First-principles data

We ran BEEF-vdW on rhombohedral Zn3Ga5 in R-3m (remark: doubtful) and found that its DOS within ~0.4 eV of EF is 0.381 states/eV per atom.
When the neutral Zr self-interstitial (Zr_i) in trigonal Zr2S3 in P-31c (40-atom supercell) is calculated with hybrid DFT (HSE06), the DOS within ~0.4 eV of EF is 0.417 states/eV per atom.
When monoclinic V2WSi5Ge in C2 is calculated with vdW-DF3-opt1, the DOS within ~0.4 eV of EF is 0.414 states/eV per atom.
When a neutral S vacancy defect (Vac_S) (site 2 of 6) in trigonal Pt4S6SeTe in P3m1 (36-atom supercell) is calculated with r2SCAN+D3(BJ), the DOS within ~0.4 eV of EF is 0.208 states/eV per atom.